formula  space group  method  result
cubic BaSnO3  Pm-3m  r2SCAN's bands fitted to HSE06's (with spin-orbit coupling)  bandgap of the input band structure (HSE06 with SOC) 2.60 eV
Cs3Ti2O2Br7  Cmcm  r2SCAN  calculated Eg^dir 2.39 eV